Calculated properties

PBEsol predicts that Au3Sn2Ge2 [C2/m] (remark: doubtful: it relaxed to a cell whose proportions differ from the given one's by over 8%) has a bulk modulus K of 79 GPa.
PET-OMat-S (machine-learned potential) gives the (11-20) surface of BaNiCu2 [R-3m] (8.3 Å film) a γ_surf of 0.86 J/m2.
HSEsol gives a Sm atom occupying a Ce lattice site in CeMnNi₄ [F4̄3m] (1 in 4) (remark: doubtful) a density of electronic states g(E) within roughly 0.4 eV on either side of the Fermi level of 0.501 states/eV per atom and a largest atomic spin magnetic moment of 5.526 Bohr magnetons.
PBEsol gives SrZrPt₂ [P4/mmm] (remark: without LO-TO splitting) a highest Γ-point phonon frequency of 195 cm^-1.
r2SCAN gives Mn₂IrN [P6̄m2] a ⟨vF⟩ of 3.081 10⁵ m/s.
HSE06 gives the (010) surface of Co2P2O7 [P21/c] (14.5 Å film) (remark: not the ground state) a mean nearest-neighbor separation of 1.613 angstrom, a distance between the top and bottom atomic planes of the slab of 13.92 angstrom and a shortest interatomic distance of 1.511 angstrom.
r2SCAN gives an In atom occupying a Ga lattice site (next to 2 As and 2 P) in ordered GaP₀.₄As₀.₄Sb₀.₂ [C2] (1 in 15) a substitutional energy of 0.24 eV.
r2SCAN+rVV10 predicts that Li substituting for Si (site 2 of 3) in Fe11Si5 [Pm-3m] (1 in 10) (remark: doubtful: the cells may be in different spin or electronic states, so their differences needn't come from the stated change) has a spin polarization near the Fermi level of -34.71 % and a total magnetization of the cell of 44.02 Bohr magnetons.
PBEsol predicts that a neutral Mg vacancy (12-fold site) in Mg₆CuGa₂ [P6̄2m] (27-atom cell, from the pure elements) has an E_form of 1.02 eV.
PBEsol gives the (110) face of Ru₃Pt₅ [P4/mmm] (9.6 Å film) a calculated electronic band gap of 0.00 eV.
LDA gives ZnSbI [Cmcm] a calculated largest energy gap near the Fermi level of 0.312 eV and a calculated occupied-unoccupied gap of 0.312 eV.
r2SCAN predicts that BeZn₃SeS₃ [R3m] has a calculated electronic band gap of 2.94 eV.
HSE06 gives the (010) face of Bi₂Te₂Se [P2₁/m] (10.8 Å film) (remark: doubtful: the cell's symmetry or starting geometry may have kept it from a lower structure) a γ_surf of 0.22 J/m2.
r2SCAN predicts that a neutral Si vacancy in ordered PtNiGe₀.₅Si₀.₅ [P4mm] (24-atom cell) has an average displacement of first-nearest-neighbor atoms away from the defect site of -0.021 angstrom and a maximum host-atom displacement of 0.089 angstrom.
LDA gives a neutral Ni vacancy in YNiZnSi₂ [I4̄m2] (25-atom cell) a density of electronic states g(E) within roughly 0.4 eV on either side of the Fermi level of 0.265 states/eV per atom.
r2SCAN predicts that the (100) face of ordered Ga₀.₄Al₀.₆As₀.₆Sb₀.₄ [Imm2] (8.3 Å film) has an E_vac − E_CBM of 4.03 eV.